At the r2SCAN+SOC level, copper selenophosphate (Cu<sub>3</sub>PSe<sub>4</sub>) [I-42m, tetragonal] (remark: The undoped crystal's own electrons and holes change the coefficient by 10 μV/K or more up to 10¹⁸ per cm³ at 300 K, up to 10¹⁹ at 600 K and up to 10²⁰ at 900 K, and the second set's often at heavier doping and lower temperature too. Those values, of which some even have their sign reversed, hang on the gap, and on giving electrons and holes the same relaxation time. r2SCAN usually makes a gap too narrow. HSE06 gives these bands a gap of 0.89 eV) shows an intrinsic conductivity per unit relaxation time (σ/τ) at T = 300 K of 0.020 ×10¹⁸ per Ω m s, an intrinsic conductivity per unit relaxation time (σ/τ) at T = 600 K of 0.67 ×10¹⁸ per Ω m s and an intrinsic conductivity per unit relaxation time (σ/τ) at T = 900 K of 2.8 ×10¹⁸ per Ω m s.
According to r2SCAN+SOC, AgInSeTe [I2<sub>1</sub>2<sub>1</sub>2<sub>1</sub>, orthorhombic] (remark: The undoped crystal's own electrons and holes change the coefficient by 10 μV/K or more up to 10¹⁸ per cm³ at 600 K and up to 10¹⁹ at 900 K, and the second set's often at heavier doping and lower temperature too. Those values, of which some even have their sign reversed, hang on the gap, and on giving electrons and holes the same relaxation time. r2SCAN usually makes a gap too narrow. HSE06 gives these bands a gap of 0.81 eV) has an intrinsic electrical conductivity in the a direction divided by the relaxation time at 300 K of 0.00078 ×10¹⁸ per Ω m s, an intrinsic electrical conductivity in the a direction divided by the relaxation time at 600 K of 0.084 ×10¹⁸ per Ω m s, an intrinsic electrical conductivity in the a direction divided by the relaxation time at 900 K of 0.49 ×10¹⁸ per Ω m s, an undoped electrical conductivity over relaxation time along the b axis at 300 K of 0.00066 ×10¹⁸ per Ω m s, an undoped electrical conductivity over relaxation time along the b axis at 600 K of 0.073 ×10¹⁸ per Ω m s and an undoped electrical conductivity over relaxation time along the b axis at 900 K of 0.43 ×10¹⁸ per Ω m s.
At the HSE06+SOC level, AgScS2 [P-3m1] shows an intrinsic electrical conductivity in the a direction divided by the relaxation time at 900 K of 8.7e-05 ×10¹⁸ per Ω m s and a ratio of c-axis electrical conductivity to relaxation time at 900 K without doping of 7.2e-05 ×10¹⁸ per Ω m s.
At the r2SCAN+SOC level, AsCdSbSn [I2<sub>1</sub>2<sub>1</sub>2<sub>1</sub>, orthorhombic] (remark: The undoped crystal's own electrons and holes change the coefficient by 10 μV/K or more up to 10¹⁹ per cm³ at 300 K, up to 10¹⁹ at 600 K and up to 10²⁰ at 900 K, and the second set's often at heavier doping and lower temperature too. Those values, of which some even have their sign reversed, hang on the gap, and on giving electrons and holes the same relaxation time. r2SCAN usually makes a gap too narrow. HSE06 gives these bands a gap of 0.01 eV) shows an intrinsic electrical conductivity in the a direction divided by the relaxation time at 300 K of 0.52 ×10¹⁸ per Ω m s, an intrinsic electrical conductivity in the a direction divided by the relaxation time at 600 K of 1.5 ×10¹⁸ per Ω m s, an intrinsic electrical conductivity in the a direction divided by the relaxation time at 900 K of 3.0 ×10¹⁸ per Ω m s, an undoped electrical conductivity over relaxation time along the b axis at 300 K of 0.45 ×10¹⁸ per Ω m s, an undoped electrical conductivity over relaxation time along the b axis at 600 K of 1.3 ×10¹⁸ per Ω m s and an undoped electrical conductivity over relaxation time along the b axis at 900 K of 2.9 ×10¹⁸ per Ω m s.